Calculated properties

Formula & Space group & Functional & Result \\
\hline
LaB7C & P-3m1 & DFT (r2SCAN) & net moment 0.00 μB per atom \\
orthorhombic Cl₁₁FeMg₂Rb₄ & Amm2, no. 38 & r²SCAN+U+rVV10 & largest atomic moment 3.89 μB; magnetisation 0.00 T; lead of parallel spins over the best other order -174 meV per magnetic atom \\
MnFeF6 & I4/mmm & r²SCAN+U & energy of formation -2.67 eV per atom \\
orthorhombic IrTa & Pmma, no. 51 & DFT (PBE) & density 19.11 g/cm³; energy above competing phases 33 meV/atom; cohesive energy 8.30 eV/atom; states at Fermi level 0.95 per eV per atom \\
monoclinic Ba₂O₃Rb₂ & C2/m, no. 12 & derived from G₀W₀@HSE06 & widening of HSE06's gap by G0W0 0.85 eV \\
hexagonal BBaF₂GaO₃ & P6₃/m, no. 176 & r²SCAN+rVV10 & bulk modulus 84 GPa \\
trigonal I₆Na₂Te & P-31m, no. 162 & DD-RSH-CAM with spin-orbit coupling & calculated band gap 2.52 eV \\
triclinic CaMgO₄Si & P-1, no. 2 & DD-r²SCANH & excess of the least direct gap over the band gap by DD-r2SCANH 0.05 eV \\